r2SCAN+rVV10 predicts that Si3C2Ge in Imm2 has a density of states within about 0.2 eV of the Fermi energy of 0.122 states/eV per atom.
WC gives a two-dimensional crystal of Zr2SSe2Te (both in-plane lattice constants changed by +2%) (remark: doubtful) a density of states within about 0.2 eV of the Fermi energy of 0.074 states/eV per atom.
rev-vdW-DF2 predicts that Ta3WC4 in R-3m (+2% uniaxial strain along [0001], other dimensions held) has a density of states within about 0.2 eV of the Fermi energy of 0.349 states/eV per atom.
DFT-r2SCAN gives MnAu2 in I4/mmm (+3% biaxial strain in the (001) plane) a density of states within about 0.2 eV of the Fermi energy of 0.333 states/eV per atom, an average vF of 8.303 10⁵ m/s, a near-EF spin polarization of -17.87 % and a maximum atom-resolved spin moment of 4.103 μ_B. In experiments on unstrained MnAu2 (CaC2 type, I4/mmm), the ordered moment is 3 μB (for Mn).
WC predicts that Nb2S3Se in P3m1 has a density of states within about 0.2 eV of the Fermi energy of 0.881 states/eV per atom.
DFT-PBEsol predicts that InGaNSb in R3m (biaxially strained by +2.4% in the (10-10) plane, cell otherwise fixed) has a density of states within about 0.2 eV of the Fermi energy of 0.252 states/eV per atom and a mean in-plane normal stress in the tension-positive convention of 3.350 GPa.
r2SCAN+rVV10 gives zinc-blende tantalum(III) nitride a density of states within about 0.2 eV of the Fermi energy of 0.582 states/eV per atom and an average vF of 4.187 10⁵ m/s.
DFT-PBEsol gives Fe2Co3Pt in Cmmm a density of states within about 0.2 eV of the Fermi energy of 0.849 states/eV per atom, a near-EF spin polarization of -66.32 % and a maximum atom-resolved spin moment of 2.764 μ_B.
DFT-PBE gives PtNiSi2 in Pmc21 (uniaxially strained by -4.5% along [001], zero transverse strain) a density of states within about 0.2 eV of the Fermi energy of 0.253 states/eV per atom, an E_strained − E_unstrained of 28.52 meV/atom and a uniaxial stress (+ tensile, − compressive) of -15.59 GPa.
DFT-PBE predicts that Ti2WCu3 in P3m1 (at 15 GPa) has a density of states within about 0.2 eV of the Fermi energy of 0.922 states/eV per atom.
DFT-PBEsol gives Hf3NbN4 in C2/m (-2.4% (010) biaxial strain) a density of states within about 0.2 eV of the Fermi energy of 0.322 states/eV per atom and a mean in-plane normal stress in the tension-positive convention of -14.96 GPa.
DFT-PBEsol predicts that MoCrB8 in C2/m (uniaxial strain ε = +0.8% along [010]) has a density of states within about 0.2 eV of the Fermi energy of 0.107 states/eV per atom, an E_strained − E_unstrained of 0.646 meV/atom and a uniaxial stress (+ tensile, − compressive) of 3.569 GPa.
DFT (LDA) gives CaCdSn in P-62m (applied [11-20]–[1-100] shear of +1.12%) a density of states within about 0.2 eV of the Fermi energy of 0.131 states/eV per atom, an E_strained − E_unstrained of 0.239 meV/atom and a shear component of the stress tensor of 0.300 GPa.
DFT (LDA) gives chromium orthoniobate in Cmmm a density of states within about 0.2 eV of the Fermi energy of 0.223 states/eV per atom, a near-EF spin polarization of 81.47 % and a maximum atom-resolved spin moment of 2.687 μ_B.
DFT-PBE gives La2NiAlO6 in P4/mmm (remark: doubtful) a density of states within about 0.2 eV of the Fermi energy of 0.100 states/eV per atom, a near-EF spin polarization of 0.85 % and a maximum atom-resolved spin moment of 0.175 μ_B.
AM05 gives TaNbN2 in Imm2 a density of states within about 0.2 eV of the Fermi energy of 0.078 states/eV per atom.
vdW-DF-cx predicts that HfZr2TiN4 in C2/m (uniaxial strain ε = -1% along [001]) has a density of states within about 0.2 eV of the Fermi energy of 0.366 states/eV per atom.
DFT-PBEsol predicts that Ti5Nb in Pmm2 (biaxially strained by -3% in the (001) plane, cell otherwise fixed) has a density of states within about 0.2 eV of the Fermi energy of 1.143 states/eV per atom and a mean in-plane normal stress in the tension-positive convention of -10.39 GPa.
DFT-PBEsol predicts that Zr3Fe4Sb2 in P-62m (remark: doubtful: the average over energy may be far from the value at the Fermi level itself, and can even change the other way) has a density of states within about 0.2 eV of the Fermi energy of 0.820 states/eV per atom.
DFT-PBE predicts that ZrWHfC3 in P3m1 (at the lattice parameters of ZrWTaC3) has a density of states within about 0.2 eV of the Fermi energy of 0.249 states/eV per atom.
DFT-PBEsol gives TiMoRh3Co3 in P4mm a density of states within about 0.2 eV of the Fermi energy of 0.792 states/eV per atom, an isotropic shear modulus μ (Hill approximation) of 155.1 GPa, an isotropic Young's modulus in the Voigt–Reuss–Hill (VRH) scheme of 391.0 GPa, an elastic stiffness constant C11 of 422.0 GPa, an elastic stiffness constant C12 of 199.2 GPa and an elastic stiffness constant C13 of 197.8 GPa.
DFT-PBEsol gives NaTiNBr in R3m (+1% (11-20) biaxial strain) a density of states within about 0.2 eV of the Fermi energy of 0.393 states/eV per atom, an average vF of 1.802 10⁵ m/s, a near-EF spin polarization of 34.01 %, a maximum atom-resolved spin moment of 0.719 μ_B, an E_strained − E_unstrained of 1.391 meV/atom and a mean in-plane normal stress in the tension-positive convention of 1.511 GPa.
DFT-PBE predicts that Ti2ZnSn in Pmmm (pressurized to 1.5 GPa) has a density of states within about 0.2 eV of the Fermi energy of 0.749 states/eV per atom and an average vF of 3.275 10⁵ m/s.
DFT (LDA) predicts that Fe3HgC in Pm-3m has a density of states within about 0.2 eV of the Fermi energy of 0.764 states/eV per atom, a near-EF spin polarization of -68.45 % and a maximum atom-resolved spin moment of 1.334 μ_B.